Computed values

[DFT-r2SCAN] NaZrSe2 (I4_1/amd, tetragonal): formation enthalpy = -1.43 eV/atom
[DFT-r2SCAN] Er2SnS5 (Imm2, orthorhombic): formation enthalpy = -1.66 eV/atom
[r²SCAN+rVV10] MgIn2SnAs4 (I-42m): formation enthalpy = -0.38 eV/atom
[r²SCAN+rVV10] Sc4Se3S2 (C2/m, monoclinic): formation enthalpy = -2.04 eV/atom
[DFT-HSE06] AlBP2 (I-42d, tetragonal): formation enthalpy = -0.44 eV/atom
[DFT-r2SCAN] PbSbTe3 (Cm, monoclinic): formation enthalpy = -0.19 eV/atom
[r²SCAN+U] LiSnMoF6 (P-31c): formation enthalpy = -2.71 eV/atom
[DFT-r2SCAN] RuVO4 (P2_1/c, monoclinic): formation enthalpy = -1.93 eV/atom
[r²SCAN+U] NaMoO2 (P6_3/mmc, hexagonal): formation enthalpy = -1.96 eV/atom
[DFT-r2SCAN] HfB2O5 (Pbcn, orthorhombic): formation enthalpy = -2.99 eV/atom
[DFT-PBEsol] CaHfZrN3 (P3m1, trigonal): formation enthalpy = -1.78 eV/atom
[DFT-r2SCAN] Pt2SnO6 (Pnnm, orthorhombic): formation enthalpy = -1.01 eV/atom
[DFT-r2SCAN] RbBaTiTaO6 (Cmc2_1, orthorhombic): formation enthalpy = -3.12 eV/atom
[r²SCANh] Na3AgAu2Se3 (Pnma, orthorhombic): formation enthalpy = -0.76 eV/atom
[rev-vdW-DF2] SnGeSeS (Pmn21): formation enthalpy = -0.40 eV/atom
[r²SCAN+rVV10] K3LiCuSiAs3 (P-6, hexagonal): formation enthalpy = -0.52 eV/atom
[DFT-r2SCAN] Li2Ni19Si6O32 (C2/m): formation enthalpy = -1.78 eV/atom
[r²SCAN+rVV10] BaAgP (P6_3/mmc, hexagonal): formation enthalpy = -0.89 eV/atom
[DFT (LDA)] Sr2BeAl (R3m): formation enthalpy = 0.06 eV/atom
[HSEsol] ordered ReGa0.5Al0.5Si (P4mm, tetragonal): formation enthalpy = -0.56 eV/atom
[DFT-r2SCAN] Ta6C3N (R-3, rhombohedral): formation enthalpy = -0.75 eV/atom
[r²SCAN+rVV10] CaSnSe2 (R-3m): formation enthalpy = -1.33 eV/atom
[DFT-r2SCAN] Li2CdSiTe4 (I-4, tetragonal): formation enthalpy = -0.64 eV/atom
[DFT-r2SCAN] SrZrSb (P4/nmm, tetragonal): formation enthalpy = -0.87 eV/atom